Compound & Space group & System & Theory & Remark & Result & observed \\
\hline
Ge dangling bond back-bonded to three O atoms near the GeO2/Ge(001) interface & - & 3.7 Å into the amorphous GeO2 from interface 2, total charge 0, reaction: Ge• + HF → Ge-F + H & r²SCAN + transition-state theory with a kT/h prefactor & one path at one site in one model; not checked against measurements & log10(k_f/s⁻¹) with zero-point energy correction at 125 °C -5.6; log10(k_f/s⁻¹) with zero-point energy correction at 400 °C 2.2; log10 of the ZPE-corrected reverse rate constant in s⁻¹ at 125 °C 7.8; log10 of the ZPE-corrected reverse rate constant in s⁻¹ at 400 °C 10.1 & - \\
amorphous Ga-Zn oxide (Ga:Zn = 1:5) & - & O atom (bonded to 1 Ga and 2 Zn at 1.82 to 1.89 Å), defect-free, quenched sample 6 & r²SCAN with semicore states & such values missed their lab check; a learned potential made the glass & C_Q(¹⁷O) 3.41 MHz & - \\
cubic diamond (carbon) & - & substitutional silicon dopant complexed with a substitutional beryllium dopant, minimum-energy configuration at every charge state & r²SCAN & - & relaxation volume for q = -1, E_F at the VBM 11.5 Å³; charge-state -1 relaxation volume, Fermi level pinned to the conduction band edge 10.7 Å³; dE_f/dε_∥ ((001) biaxial strain, tension positive, charge state -1, E_F = E_VBM) -579 meV/%; rate of change of the formation energy with uniaxial-stress tensile strain along [110], q = -1, Fermi energy at the valence band edge, lowest value over orientations -353 meV/%; max. dE_f/dε over orientations (uniaxial stress ∥ [110], tensile ε > 0, q = -1, E_F = E_VBM) -218 meV/% & - \\
amorphous In-Ga-O with In:Ga = 1:2 & - & O atom (bonded to 2 In and 2 Ga; 2.74 Å from the defect) at interstitial H (charge -1; as H on metal; nearest metals In at 1.8 Å, Ga at 2.3 Å, Ga at 2.5 Å, In at 3.0 Å and In at 3.1 Å) & LAK on r²SCAN geometries & such values missed their lab check; a learned potential made the glass; usually not the lowest form at this charge & C_Q(¹⁷O) 1.95 MHz & - \\
one Ru atom coadsorbed with 0.25 monolayer of C on Ir(111) & - & - & r²SCAN+rVV10 & the added element's arrangement is assumed & shortest interatomic distance to C at the top of the lowest hopping barrier 1.87 Å; perpendicular height at the transition state for the most favourable hop, referenced to the clean surface's highest atom 0.94 Å; net Bader charge at the saddle point of the lowest-energy hopping path 0.50 e; abs(m_s) of the adatom from Hirshfeld partitioning, saddle point of the lowest-barrier hop 1.40 μ_B & - \\
fluorinated monoclinic ZrO2(001), with 7.5 bridging F per nm² & - & etch step *ZrF2 + HCl(g) → *ZrF2-Cl + H (on 1 O) (HCl splitting its H-Cl bond), A_cell = 1.07 nm² & r²SCAN+rVV10 & not checked against measurements & reaction energy ΔE_r (product relative to isolated reactants) -1.30 eV & - \\
Ge(111) with 100% of its topmost atoms present as Ge–H (one H each) & - & band of the Ge-H stretch of GeH bonded to three Ge (the lower in wavenumber of 2 such; 2 modes per cell) at the reacting site after the step Ge-H* + SiMe3(NMe2) → Ge-SiMe3* + HNMe2, 1.2 nm² per periodic cell & rev-vdW-DF2 & the product may have lower forms & intensity-weighted average harmonic wavenumber 1931 cm^-1 & - \\
H2O adsorbed on Ru(0001) with an Cl precoverage of 6.9 nm⁻² & - & slab cell with a surface area of 1.02 nm² & rev-vdW-DF2 & - & nearest-neighbour O_ads–Ru_surf distance 2.15 Å; O–H bond length in the adsorbate 1.00 Å & - \\
B2H6 on the clean wurtzite ZnO(10-10) surface & - & not dissociated, surface concentration 0.75E14 cm-2 & r²SCAN+rVV10 & at best metastable, as a reacted form is lower in r2SCAN+rVV10 & net charge of the adsorbed species by Bader partitioning 0.05 e; adsorption-induced vacuum level shift -0.34 eV & - \\
amorphous In-Ga-Zn oxide (In:Ga:Zn = 1:4:1) & - & Ga atom (neighbours O at 1.81, 1.85, 1.86 and 1.89 Å; nearest metal In at 2.94 Å; 2.14 Å from the defect) at an O vacancy (charge +2; the missing O was bonded to 2 Ga and 1 Zn; nearest metals Ga at 2.1 Å, Ga at 2.4 Å, Ga at 2.8 Å, Ga at 3.0 Å and Zn at 3.2 Å) & r²SCAN & such values missed their lab check; a learned potential made the glass & ⁷¹Ga C_Q 5.3 MHz; quadrupolar asymmetry parameter η_Q 0.16 & - \\
clean Pd(111) surface after uptake of 1.3 F atoms/nm² & - & 0.79 nm² slab cell & r²SCAN+rVV10 & its electronic state is in doubt; r2SCAN+rVV10's magnetism here may be an artefact & n_bb,broken per simulation cell 0 & - \\
surface reaction SiH3CH3(a) → CH3(a) + SiH3(a) on Si-terminated NbSi2(10-12) with I preadsorbed at 5.2 atoms nm⁻² & - & slab cell with a surface area of 1.53 nm² & r²SCAN+rVV10//rev-vdW-DF2 & not checked against measurements; the surface itself rearranges; an adsorbed state may be short-lived; the layer rearranges into a higher form than its reference, and a lower one may exist & ΔE_r (each adsorbed species calculated separately) -0.65 eV & - \\
amorphous In-Zn oxide (In:Zn = 5:1) & - & O atom (bonded to 3 In and 1 Zn; 3.01 Å from the defect) at interstitial H (charge -1; as a hydroxyl; nearest metals In at 2.6 Å, In at 3.0 Å, In at 3.0 Å, In at 3.3 Å and In at 3.3 Å) & HSE06 on r²SCAN geometries & such values missed their lab check; a learned potential made the glass; the structure isn't a minimum in HSE06; it may ionize in a larger cell; metals trap two of the electrons, and in HSE06 such forms are almost never as stable as charge +1; includes a lasting rearrangement of the glass & C_Q(¹⁷O) 1.45 MHz & - \\
OH-covered a-Ta2O5 with 4.7 OH sites per nm² & - & reaction O-H* + Hf(NEtMe)4 → O-Hf(NEtMe)3* + HNEtMe (first ligand exchange), A_cell = 1.27 nm² & r²SCAN+rVV10 & not checked against measurements; one patch of a glass that a learned potential made & reaction energy with reactants and products at infinite separation -2.26 eV; ΔE from infinitely separated reactants to infinitely separated products for the best of the sites tested -2.42 eV; ΔE (separated reactants → adsorbed products, before desorption) -3.16 eV; gaseous product desorption energy 0.90 eV & - \\
Pt diffusion along the Σ5 (210)[001] symmetric tilt grain boundary in fcc Rh & - & - & RPBE & the same calculation in r2SCAN missed its lab check & energy of substitutional Pt above the most favourable Pt configuration there 0.00 eV; energy of the Pt_Rh–V_Rh pair relative to the most stable Pt state there 1.03 eV; excess energy of interstitial or interstitialcy Pt over the most favorable Pt state there 1.10 eV & - \\
C_i near the Al2O3/4H-SiC(0001) interface & - & 1.0 Å into the amorphous Al2O3 from interface 1, the Si face, (0001), of 4H-SiC against Al2O3, bonded to 1 O + 1 Si at charge +2, bonded to 1 Al + 1 H + 1 O + 1 Si at charge -2 & HISS & one site in one model; includes a wider rearrangement of the stack; the same calculation in HSE06 missed its lab check & defect level (+2/+1) above E_V of 4H-SiC 1.41 eV; defect level (+1/0) above E_V of 4H-SiC 1.74 eV & - \\
α-Al2O3 (0001) (hydroxylated, bridging OH: 15.3 nm⁻²) & - & C atom (bonded to 3 H and N; one of 6 alike) of intact adsorbed Ta(NtBu)(NMe2)3, adsorption density 0.73 nm⁻² & r²SCAN on r²SCAN+rVV10 geometries & - & ground-state q_Bader(C) 0.32 e; QTAIM charge of C in the presence of the core hole, including the hole's charge -0.77 e; ΔN_Bader of the adsorbate (core-hole state minus ground state, overestimates charge transfer) 0.08; CLS_max − CLS_min for C 1s over like atoms (initial state) 0.44 eV & - \\
MgO & Fm-3m & Sc on Mg's site next to Ti on Mg's site, in its lowest form at each charge & HSE06 & the supercell may bias an open shell's anisotropy; not checked against measurements & lowest principal elastic dipole moment at charge 0 (positive sign: defect expands the lattice) 4.8 eV; middle principal value of the elastic dipole tensor P_ij at q = 0 (positive = expands the crystal) 9.7 eV; elastic dipole tensor, max. principal value (q = 0, > 0 for expansion) 11.6 eV & - \\
an O vacancy near the interface of amorphous Al2O3 on ZnO(11-20) & - & 0.8 Å into the amorphous Al2O3 from interface 2, at a site bonded to 2 Al + 1 Zn & TASK & one site in one model; a metastable level in HSE06; not converged with the cell's size; the same calculation in HSE06 missed its lab check & thermodynamic charge transition level ε(+1/0) referenced to the ZnO valence band maximum 1.37 eV & - \\
thermally activated ALD of MoSi2 on the silicon-terminated (10-11) plane of its hexagonal form, dosing Mo(CO)6 and then SiH4 & - & doses: 10 Pa for 2 s then 100 Pa for 10 s, with 5 s purges & a mean-field microkinetic model on optB88-vdW//rev-vdW-DF2 (worse than guessing on published processes) & this model missed its lab check; the model has no sink for the precursor's carbon, so any that stays limits growth; no growth of MoSi2; that may be false, as this functional puts deposition too far uphill & net Mo deposition per ALD cycle at 100 °C 0.00 atoms/nm²; net Si deposition per ALD cycle at 100 °C 0.00 atoms/nm²; net Mo deposition per ALD cycle at 200 °C 0.00 atoms/nm²; net Si deposition per ALD cycle at 200 °C 0.00 atoms/nm²; net Mo deposition per ALD cycle at 300 °C 0.00 atoms/nm²; net Si deposition per ALD cycle at 300 °C 0.00 atoms/nm² & - \\
amorphous In-Ga-Zn-O (In:Ga:Zn = 3:2:1) & - & O atom (neighbours Ga at 1.82 Å (which has 4 O), In at 2.09 Å (6 O), In at 2.14 Å (6 O)), no defects, quench #4, broadening = 1 eV, energy calibrated to expt. ZnO peak & r²SCAN with half a core hole & such values missed their lab check; a learned potential made the glass & onset energy of the oxygen K-edge NEXAFS spectrum at the 0.25 Mb level 531.79 eV; intensity-weighted mean energy of the O K-edge absorption (528–548 eV) 538.71 eV; O K-edge XAS peak position (1st of 2 peaks) 534.1 eV; O K-edge XAS peak position (peak 2 of 2) 539.2 eV & - \\
tungsten (W) & Im-3m, no. 229 & (312)-oriented surface, unreconstructed (211) vicinal & PBEsol & not checked against measurements & WF 4.52 eV & W (Im-3m): work function = 4.6 eV (approximate mid-value of reported values) \\
SiMe2(NMe2)2 adsorbed on fluorinated anatase TiO2(101), with 5.2 terminal F and 5.2 bridging F per nm² & - & coverage 0.86 per nm², intact & rev-vdW-DF2//r²SCAN+rVV10 & not checked against measurements; the gap nearly closes, so it's sensitive to the cell and method & binding energy to the surface (negative if bound) -1.02 eV & - \\
cyclo[C(CH)CCHCHCH] on the Si-terminated (021) surface of ZrSi2 (c < a < b setting) & - & - & rev-vdW-DF2 & - & nearest-neighbour C_ads–Si_surf distance 1.83 Å; nearest-neighbour C_ads–Zr_surf distance 2.49 Å; maximum C-C bond length within the adsorbate 1.50 Å & - \\
BCl3 + bare WC(0001) (W-terminated) system & - & coverage 1.14 per nm², reacted: split into BCl2 (on W) and Cl (on W), 1 B-Cl bond opened & rev-vdW-DF2 & the same calculation in r2SCAN+rVV10 missed its lab check; other products may be lower & reactive adsorption energy from the gas (negative if exothermic) -3.18 eV & - \\
α-quartz silica & P3221, no. 154 & sulfur incorporated on the oxygen sublattice complexed with fluorine incorporated on the oxygen sublattice, charge 0, spin 1/2, about C1 symmetry, nucleus: S with 2 Si at 2.07 to 2.11 Å, part of the defect, 2.11 Å from the atom with the most spin & r²SCAN on HSE06 geometries & this charge is never the stable one & ³³S quadrupolar coupling constant C_Q 20.5 MHz; Voronoi spin population of the atom 0.130 electrons & - \\
2H-aluminum nitride & - & titanium incorporated on the aluminum sublattice complexed with sulfur incorporated on the nitrogen sublattice, charge +1, spin 1/2, about Cs symmetry, nucleus: Al with 4 N at 1.86 to 1.91 Å, 3.26 Å from the atom with the most spin, mean of 2 alike & DD-PBE0 on HSE06 geometries & the isotropic part lacks core polarization & a_iso(²⁷Al) 4.87 MHz; b(²⁷Al) = (A_∥ − A_iso)/2 0.76 MHz & - \\
the reaction TaI5* + H* → TaI4* + HI* on Al-terminated Al3Ta(110) precovered with 17.2 H per nm² & - & 1.4 nm² cell & r²SCAN+rVV10//rev-vdW-DF2 & the same calculation in rev-vdW-DF2 missed its lab check on clean surfaces' barriers; the surface itself rearranges; it may split as it lands; the barrier may be too high, as the path starts above the reactants' lowest state; the layer rearranges into a higher form than its reference, and a lower one may exist; the search may have missed a lower arrangement of the layer; may include a further rebuilding of the surface; the path's real top is probably higher; only an estimate, as no saddle converged & ΔE‡ from the separately adsorbed reactants 3.40 eV & - \\
excess Zn atom in non-crystalline La2O3 & - & ensemble mean over amorphous models, lowest-energy site in each & DD-PBE0 on r²SCAN geometries & not checked against measurements; a learned potential made the glass; charge or spin leaves the guest in some cells & (+2/0) level relative to the valence band maximum 3.78 eV & - \\
Sr/W co-substituted Pca2₁ Hf0.5Zr0.5O2 (Sr on 3.12% of cation sites, W on 3.12% of cation sites) & - & zero stress, single Hf15Zr15SrWO64 SQS cell, homogeneous polarization switching with polar and spacer layers interchanged & r²SCAN+rVV10 & - & mean anion travel with respect to the cation sublattice 0.566 Å; path-averaged dynamical charge of the anion -1.96 e & - \\
amorphous In-Ga-Zn oxide (In:Ga:Zn = 3:1:1) & - & O atom (bonded to 3 In; 4.00 Å from the defect) at an O vacancy with one H 3.4 Å away (charge -1; as H on metal; the missing O was bonded to 2 In, 1 Ga and 1 Zn; the metals nearest to the vacant site are In at 1.9 Å, In at 1.9 Å, In at 2.5 Å, Zn at 2.5 Å and Ga at 3.3 Å) & LAK on r²SCAN geometries & such values missed their lab check; a learned potential made the glass; metals trap two of the electrons, and in HSE06 such forms are almost never as stable as charge +1 & C_Q(¹⁷O) -2.99 MHz & - \\
3/4-ML F-covered GaN(0001) (ML = one F per top Ga) & - & etch step *GaF + HCl(g) → *GaF-Cl + H (on 1 N), where Cl is shared with Ga (HCl splitting its H-Cl bond), 1.05 nm² cell, Ga site starting with one 1.77 Å bond to F and 1.95, 1.97 and 1.97 Å bonds to N & r²SCAN+rVV10 & the polar slab has an unscreened field & ZPE correction to the adsorption energy before reaction 0.04 eV & - \\